First-principles data

(0 1 0) monoclinic ordered Ga1.5Al0.5Se0.5Te2.5 surface in Cm, 6.2 Å thick film | r2SCAN | electron affinity: 4.1 eV
(0 1 0) monoclinic In2GaP2As surface in Cm, 6.1 Å thick film | HSE03 | electron affinity: 4.5 eV
(11-20) rhombohedral ordered Cd0.5Zn0.5Se surface in R3m, 4.1 Å thick film | PBEsol | electron affinity: 3.7 eV
SrHgO2, (11-20) film, about 12 Å thick, with Mg for the outermost Hg | r2SCAN | electron affinity: 2.0 eV